NbZn2Ga (space group P4/mmm) by PBEsol -> resistivity times mean free path, ρλ (mean over directions) 16.82 10⁻¹⁶ Ω m², resistivity times mean free path, ρλ (in the basal plane) 16.46 10⁻¹⁶ Ω m², resistivity times mean free path, ρλ (along c) 17.59 10⁻¹⁶ Ω m², Poisson's ratio (Hill average) 0.243, longitudinal speed of sound in a polycrystal 5.614 km/s, transverse speed of sound in a polycrystal 3.272 km/s